Simulation summary

With TASK, we obtain for FrCs₃I₄ (Cmmm) (remark: doubtful) an electron band mass of 0.45 m₀.
Calculations on MgNbI₄ (R3̄m) with LDA yield a mean density of states in a window of roughly ±0.2 eV centred on E_F of 0.478 states/eV per atom.
Calculations on Al5P3Sb2 (R3m) with PET-OMAD-S (machine-learned potential) yield a Hill shear modulus of 32.09 GPa, an isotropic Young's modulus in the Voigt–Reuss–Hill (VRH) scheme of 83.02 GPa, a C11 of 110.5 GPa, a C12 of 46.11 GPa, a C13 of 39.36 GPa and a C33 of 133.0 GPa.
With PET-MAD-S 1.6 (machine-learned potential), we obtain for BaSrMgB₂S₆ (Cm) (remark: doubtful: the cell and its end members may not have kept one structure) a mixing enthalpy with respect to C2/m Ba₂MgB₂S₆ and C2/m Sr₂MgB₂S₆ of 3.490 meV/atom.
With LDA, we obtain for Li₂ZnSnSe₂Te₂ (C2) an average volume per atom of 26.1 A^3/atom.
With HSE06, we obtain for Mg₂ZnO₃ (Cc) a calculated direct gap E_g,dir of 4.148 eV.
Calculations on MgCd₃SeTe₃ (Cm) with WC yield an electron band mass of 0.08 m₀.
Calculations on Mg₂AlNbO₆ (R3) with PBEsol (remark: without LO-TO splitting) yield a highest optical phonon frequency at Γ of 786 1/cm.
Calculations on hafnium silicate (I4₁/amd) with HSE06 yield a calculated electronic band gap of 6.78 eV. In experiments on HfSiO4 (amorphous), the band gap is 6.0 eV.
With PBEsol, we obtain for MnPt₅ (P2/m) a magnetic moment per atom of 0.76 Bohr magnetons per atom.
With PBEsol+D3(BJ), we obtain for Ca2MgSe3 (P-3m1) an enthalpy of formation of -1.94 eV/atom.
Calculations on CsRb₂TlCl₆ (R3) with HSE06 (remark: without LO-TO splitting) yield a highest optical phonon frequency at Γ of 249 1/cm.
With PET-MAD-S 1.6+D3(BJ) (machine-learned potential), we obtain for Y₂CBr₂ (R3̄m) ([112̄0]–[0001] shear strain: +2.4%) a frequency of the lowest Γ-point optical mode (negative values denote imaginary frequencies) of 79.69 1/cm.
With HSE06+D3, we obtain for aluminum monosulfide (P6₃/mmc) (keeping the GaS lattice) (remark: without LO-TO splitting) a highest optical phonon frequency at Γ of 505 1/cm.
With PBEsol, we obtain for In₂Al₄P₃Sb₃ (P3m1) an electron band mass of 0.08 m₀.
Calculations on Rb₆Au₄BrCl (I4/mmm) with evGW@r²SCAN yield a calculated direct gap E_g,dir of 2.775 eV.